First-principles data

formula & space group & system & method & result \\
\hline
Nb3Ir & Pm-3n & Zr substituting for Nb, 1 in 24 & PBEsol & substitutional energy 0.0 eV \\
cubic Laves phase ScAl$_2$ & - & neutral antisite aluminum on the scandium sublattice ($\mathrm{Al_{Sc}}$), 24-atom cell & PBEsol & avg. 1NN radial relaxation around the defect (+ outward, − inward) 0.008 angstrom; largest atomic shift in the host crystal 0.107 angstrom \\